1. rutile titanium dioxide (P4<sub>2</sub>/mnm): LDA lattice constant a 4.548 Å, lattice constant c 2.917 Å [observed: a = 4.585, c = 2.953 Å (rutile)]
2. CuYb<sub>2</sub>BaO<sub>5</sub> (Pnma): B3LYP formation energy -2.7 eV per atom